gaseous MnI(CO)5⁺, doublet, cation of: pentacarbonyliodomanganese by ωB97X-D3(BJ) → largest carbon–manganese–iodine bond angle 180 degrees
Ca₂Au₂Pb intermetallic [P4/mbm], geometry optimized at the r²SCAN level by LAK + Boltzmann transport with a constant mean free path (remark: not checked against measurements) → three-axis average of the transverse orbital MR at a field-mean free path product of 100 T nm 2.6 %, three-axis average of the transverse orbital MR at a field-mean free path product of 1000 T nm 39 %, orbital magnetoresistance with field parallel to current (average of three axes, B times mean free path = 100 T nm) 0.75 %, orbital magnetoresistance with field parallel to current (average of three axes, B times mean free path = 1000 T nm) 9.1 %
RuO₃* → RuO₂* + O* on Ru(0001) precovered with 5.9 I/nm², lateral cell area: 1.02 nm² by RPBE//rev-vdW-DF2 (remark: the saddle has no imaginary mode on a rigid slab; any barrier to entering the layer is left out) → E_a,app (from the gas-phase reactant) -1.00 eV
reaction of Rh(acac)2* with O* to form Rh(CH₃C(O)CHC(CH₂)O)(acac)* and OH* on the Rh(111) surface, acac: acetylacetonate by RPBE//rev-vdW-DF2 → activation energy E_a (reference: reactants adsorbed separately) 0.98 eV
defect complex of an oxygen vacancy and an added chlorine atom near the a-SiO₂/a-InGaZnO₄ heterointerface, at a depth of 3.3 Å in amorphous InGaZnO₄ from interface 1 by r2SCAN meta-GGA (remark: one site in one model; includes a wider rearrangement of the stack; not checked against measurements) → energy required to remove the Cl atom to a free neutral atom at fixed defect charge +1 3.15 eV
m-zirconium dioxide, diffusion of the Nb_Zr-V_Zr complex, path: the lowest for long-range travel along one line, charge -3 by HSE06 hybrid DFT (remark: a rival form or path lies close; not checked against measurements) → lowest principal value of the elastic dipole difference, saddle point minus orientation-averaged ground state (positive = expansive) -7.5 eV, middle eigenvalue of ΔP = P_saddle − ⟨P_ground state⟩, with ⟨ ⟩ the average over orientations (positive for lattice expansion) 8.9 eV, largest principal value of the saddle-point elastic dipole tensor relative to the orientationally averaged ground-state dipole tensor (positive for lattice expansion) 13.6 eV
amorphous Ga-Zn oxide (Ga:Zn = 1:5), Zn atom (bonded to 4 O; 3.53 Å from the defect) at an O vacancy holding one H (charge +1; as H on metal; the missing O was bonded to 4 Zn; nearest metals Zn at 1.8 Å, Zn at 1.9 Å, Zn at 1.9 Å, Zn at 2.7 Å and Ga at 3.8 Å) by HSE06 on r2SCAN geometries (remark: such values missed their lab check; a learned potential made the glass) → ⁶⁷Zn quadrupolar coupling constant C_Q -16.7 MHz
amorphous InGaZnO4 of low density (5.53 g/cm³), O vacancy (charge +1) by LAK on r2SCAN geometries (remark: not checked against measurements; a learned potential made the glass; such forms are almost never the stable ones; some sites may ionize in a larger cell) → average overall EPR linewidth (standard deviation) from In, Ga and H hyperfine interactions for 29 sites 191.0 mT, second-moment width √M_2 of the whole EPR spectrum from In, Ga and H hyperfine couplings (lowest of 29 sites) 11.3 mT, maximum standard deviation of the full EPR spectrum due to In, Ga and H hyperfine coupling among 29 sites 561.9 mT, 1σ spread over 29 sites in the rms width of the full EPR spectrum due to In, Ga and H hyperfine splittings 153.0 mT
4H-silicon carbide [P6₃mc], O interstitial defect adjacent to an O interstitial defect, 4H polytype, charge -2, atom: O with 4 Si at 1.77 to 1.88 Å and 1 O at 2.30 Å, part of the defect by r2SCAN ΔSCF (remark: such values missed their lab check) → O 1s XPS chemical shift vs. O on the C site (q = +2) -4.51 eV, initial-state O 1s binding-energy shift with respect to the O_C defect with charge +2 -5.30 eV, final-state contribution to the O 1s core-level shift relative to O on the C site in charge state +2 0.79 eV
Ga-doped m-Hf₀.₅Zr₀.₅O₂ (P21/c), 6.25 cat% Ga, with 1.56% compensating O vacancies, ε_xx = ε_yy = -2% referred to the polar phase's (111) plane, this phase's own lowest-energy orientation, one SQS realization, Hf₁₅Zr₁₅Ga₂O₆₃ by r2SCAN+rVV10 (remark: the monoclinic phase is strongly distorted) → mean BEC of Ga 3.42 e, mean BEC of Hf 5.16 e, mean BEC of Zr 5.26 e, mean BEC of O -2.59 e
aqueous half-reaction [MoOCl2(OH)2(H2O)]⁻ + H⁺ + e⁻ ⇌ [MoCl2(OH)3(H2O)]⁻ by r2SCAN-D4/SMD//B3LYP-D4 with 12 explicit outer waters (remark: the method's mean absolute error on like measurements is 0.30 V) → E°_red (vs. SHE) -0.22 V
an isolated pair of neutral P and Cr atoms, lowest electronic state found, relative to the separate atoms by scalar-relativistic Hartree-Fock (remark: not checked against measurements) → interaction energy ΔE_int at 0.2 Å 6991.3 eV, interaction energy ΔE_int at 0.25 Å 4481.3 eV, interaction energy ΔE_int at 0.3 Å 2971.9 eV, interaction energy ΔE_int at 0.35 Å 2014.9 eV, interaction energy ΔE_int at 0.4 Å 1416.0 eV, interaction energy ΔE_int at 0.45 Å 1030.0 eV
amorphous HfO₂ with 6.7 F/nm², reaction Hf(CH3)4* → Hf vacancy + Hf(CH3)4(g) at a top Hf atom (originally bonded to 5 F and 1 O), A = 1.19 nm² per surface cell by rev-vdW-DF2//r2SCAN+rVV10 (remark: not checked against measurements; a state may be metastable; one patch of a glass that a learned potential made; the surface is metastable, as it has a lower form) → desorption energy of the etching product 2.18 eV
wurtzite GaN with Mg on 16.7% of the cation sites and Ge on 16.7% of the cation sites, stress-free, one quasi-random Ga32Mg8Ge8N48 cell by DFT (PBEsol) (remark: not checked against measurements) → longitudinal acoustic velocity along c (open circuit) 7.81 km/s
H2S adsorbed on α-cristobalite SiO2(101) with 4.9 Cl per nm², coverage 0.61 per nm², intact by r2SCAN+rVV10 (remark: not checked against measurements) → E_ad (negative values indicate attraction to the surface) -0.22 eV
O⁻ formation from gaseous Re(O)H by electron-induced ion-pair dissociation, leaving ReH⁺ by r2SCAN-D4//ωB97X-D3(BJ) (remark: not checked against measurements; includes a large, rough spin-orbit shift; a ground state's spin is unsure) → thermodynamic threshold (T = 0 K) 12.56 eV
SOCl2 adsorbed on Si(100)-(2×1), with one Cl on each dimer atom, coverage 0.85 per nm², reacted: split into SCl2 (unbound) and O (on Si), 1 S-O bond opened by ωB97M-V//r2SCAN+rVV10 (remark: not checked against measurements; other products may be lower) → energy of reactive adsorption from the gas phase, negative for exothermic adsorption -3.07 eV
the gas-phase reaction CoCp(CO) + HOSiH2OSiH2OH → CoH(OSiH2OSiH2OH)Cp(CO), second reactant: a molecular model of a pair of neighbouring silanols; surface modeled: silica by ωB97X-D3(BJ) → activation entropy ΔS‡ at 298 K and 1 bar (triplet pathway, relative to isolated reactants) -200.5 J/(mol K), change in zero-point energy on going from the free reactants to the triplet transition state -7.6 kJ/mol
P in bcc Mo at the Σ = 3 symmetric tilt boundary, GB plane (111), rotation axis [1-10], solute concentration at the boundary of 1 atom/0.69 nm² by r2SCAN meta-GGA (remark: not checked against measurements) → E(solute at its most stable site on either fracture surface) − E(solute on a substitutional site in bulk Mo) -2.56 eV
exchange reaction ZrCl₄(g) + AlI₃(g) → ZrCl₃I(g) + AlClI₂(g) by ωB97X-D3(BJ) → Zr-I distance (new bond, first product) 2.65 Å, first-product Mayer bond order for the newly created Zr–I bond 1.19, Zr Hirshfeld charge (first product) 0.56 e
reaction Cu(dmap)2* + H* → Cu(dmap)* + Hdmap* on Cu(111), Hdmap: 1-dimethylamino-2-propanol, dmap: 1-dimethylamino-2-propoxide by r2SCAN+rVV10//rev-vdW-DF2 (remark: this method puts whole depositions too far uphill) → reaction energy with each species adsorbed separately -0.10 eV
zinc-blende ZnSe [F-43m], interstitial F by HSE06 hybrid DFT (remark: a lower state may be missing; the host's gap may be too narrow; this method missed its lab check) → transition level ε(−/+) measured from the VBM 0.38 eV, transition level ε(−/+) measured down from the CBM 2.04 eV
β-Si₃N₄(0001) with 6.0 NH₂/nm² and 6.0 NH/nm², band of the antisymmetric N-H stretch of NH2 bonded to Si (one mode per cell) at the reacting site after the step Mo(CO)6 → Mo(CO)5* + CO, A_cell = 1.5 nm² by rev-vdW-DF2 (remark: the product may have lower forms) → mean length of the bonds involved in the stretch 1.022 Å
a 4-atom Mo cluster on bare GaN(10-10), unreacted with the surface by HSE06+D3(BJ)//r2SCAN+rVV10 (remark: the same calculation in r2SCAN+rVV10 missed its lab check; rests on an intact structure that is metastable against reacting with the surface; the program warned about an electronic state) → energy of the heaped or upright form less the flat-lying form 0.63 eV